{"formula": "C54 TiSi2", "sg": "Fddd", "case": "-1.2% uniaxial strain along [100]", "xc": "HSEsol", "remark": "without LO-TO splitting", "highest phonon wavenumber at q = 0 (without LO–TO splitting) [cm^-1]": 457}
{"formula": "SnSi3", "sg": "P3m1", "case": "-1% uniaxial strain along [0001]", "xc": "PET-OMat-S (machine-learned potential)", "elastic strain energy [meV per atom]": 1.044, "longitudinal stress in uniaxial tension (+) or compression (−) [GPa]": -1.415}
{"formula": "Ca2Zn3Al", "sg": "Cm", "xc": "GGA-PBEsol", "lowest zone-centre optic mode frequency (negative when imaginary) [cm^-1]": 86.77, "electron-phonon coupling constant λ": 0.318, "electronic MFP λe (T = 300 K) [nm]": 9.081}
{"formula": "In2Ga2As3Sb", "sg": "P3m1", "case": "-1% biaxial strain in the (0001) plane", "xc": "PET-OMat-S (machine-learned potential)", "elastic strain energy [meV per atom]": 1.659, "average in-plane stress (σxx + σyy)/2 (tensile > 0) [GPa]": -0.937}
{"formula": "Y2In2S", "sg": "R-3m", "xc": "HSE06", "DOS within ~0.2 eV of EF [states/eV per atom]": 0.479}
{"formula": "Co2Ni4In2BC", "sg": "I4/mmm", "xc": "GGA-PBEsol", "DOS within ~0.2 eV of EF [states/eV per atom]": 0.685, "spin polarization P close to the Fermi level [%]": -3.25, "Hill shear modulus [GPa]": 72.89, "Young's modulus E in the Hill approximation [GPa]": 195.3, "C11 [GPa]": 288.3, "C12 [GPa]": 200.7}
{"formula": "In2Ga5AlAs8", "sg": "P3m1", "case": "keeping the In2Ga5AlP8 lattice", "xc": "HISS+SOC", "computed electronic band gap [eV]": 1.20}
{"formula": "ZrSi2-type HfGe2", "case": "+2% strain along [001], no Poisson relaxation", "xc": "GGA-PBEsol", "DOS within ~0.2 eV of EF [states/eV per atom]": 0.269, "elastic strain energy [meV per atom]": 4.641, "longitudinal stress in uniaxial tension (+) or compression (−) [GPa]": 4.227}